First-principles data

We ran G0W0@r2SCAN (with r2SCAN's spin-orbit coupling added) on Sn2TeI2 (R-3m, no. 166) and found that its smallest direct bandgap in single-shot GW (G₀W₀) with spin–orbit effects is 1.22 eV and its calculated offset of the smallest direct gap above the band gap in G0W0 with SOC is 0.00 eV. When Ag2CdSn3Se2S6 (R-3m) is calculated with G0W0@r2SCAN (with r2SCAN's spin-orbit coupling added), the smallest direct bandgap in single-shot GW (G₀W₀) with spin–orbit effects is 1.41 eV and the calculated offset of the smallest direct gap above the band gap in G0W0 with SOC is 0.17 eV. We ran G0W0@r2SCAN (with r2SCAN's spin-orbit coupling added) on Li2SrCdAs2 (P3m1, no. 156) and found that its smallest direct bandgap in single-shot GW (G₀W₀) with spin–orbit effects is 1.10 eV and its calculated offset of the smallest direct gap above the band gap in G0W0 with SOC is 0.02 eV. When SrIn2P2 (P63/mmc, no. 194) is calculated with G0W0@r2SCAN (with r2SCAN's spin-orbit coupling added), the smallest direct bandgap in single-shot GW (G₀W₀) with spin–orbit effects is 1.12 eV and the calculated offset of the smallest direct gap above the band gap in G0W0 with SOC is 0.00 eV. When ordered Cd0.75Zn0.25Te (P-43m, no. 215) is calculated with G0W0@r2SCAN (with r2SCAN's spin-orbit coupling added), the smallest direct bandgap in single-shot GW (G₀W₀) with spin–orbit effects is 1.63 eV and the calculated offset of the smallest direct gap above the band gap in G0W0 with SOC is 0.00 eV. We ran G0W0@r2SCAN (with r2SCAN's spin-orbit coupling added) on ordered Sr0.5Ca0.5O (R-3m, no. 166) and found that its smallest direct bandgap in single-shot GW (G₀W₀) with spin–orbit effects is 6.15 eV and its calculated offset of the smallest direct gap above the band gap in G0W0 with SOC is 0.28 eV. We ran G0W0@r2SCAN (with r2SCAN's spin-orbit coupling added) on zinc sulfide (ZnS) (R3m, no. 160) and found that its smallest direct bandgap in single-shot GW (G₀W₀) with spin–orbit effects is 3.72 eV and its calculated offset of the smallest direct gap above the band gap in G0W0 with SOC is 0.00 eV. We ran G0W0@r2SCAN (with r2SCAN's spin-orbit coupling added) on CaSbAsO6 (P312) and found that its smallest direct bandgap in single-shot GW (G₀W₀) with spin–orbit effects is 6.28 eV and its calculated offset of the smallest direct gap above the band gap in G0W0 with SOC is 0.29 eV. When Sr2CdS3 (P-3m1, no. 164) is calculated with G0W0@r2SCAN (with r2SCAN's spin-orbit coupling added), the smallest direct bandgap in single-shot GW (G₀W₀) with spin–orbit effects is 3.88 eV and the calculated offset of the smallest direct gap above the band gap in G0W0 with SOC is 0.05 eV. When Cs2CaO2 (Ibam, no. 72) is calculated with G0W0@r2SCAN (with r2SCAN's spin-orbit coupling added), the smallest direct bandgap in single-shot GW (G₀W₀) with spin–orbit effects is 4.29 eV and the calculated offset of the smallest direct gap above the band gap in G0W0 with SOC is 0.00 eV. When Sr3GeSe3S (R3m, no. 160) is calculated with G0W0@r2SCAN (with r2SCAN's spin-orbit coupling added), the smallest direct bandgap in single-shot GW (G₀W₀) with spin–orbit effects is 2.20 eV and the calculated offset of the smallest direct gap above the band gap in G0W0 with SOC is 0.00 eV. When Cd3SiAs2S2 (P-4m2) is calculated with G0W0@r2SCAN (with r2SCAN's spin-orbit coupling added), the smallest direct bandgap in single-shot GW (G₀W₀) with spin–orbit effects is 0.53 eV and the calculated offset of the smallest direct gap above the band gap in G0W0 with SOC is 0.00 eV.